Q: What does PBE+D3(BJ) give for Zr2N2ClBr (Pmm2, No. 25) (-0.8% isotropic strain within the (001) plane)?
A: The mean atomic volume is 20 A^3/atom.

Q: What does MACE-MPA-0 (machine-learned potential) give for ReB4 (Immm) (+0.75% biaxial strain in the (010) plane)?
A: The mean atomic volume is 9 A^3/atom.